Calculated properties

compound & method & remark & shortest H–X distance (X in the first shell) [Å] & first-shell H bond distance (max.) [Å] \\
\hline
β-H2CdO2 & PBE+D3(BJ) & doubtful & 0.983 & 0.983 \\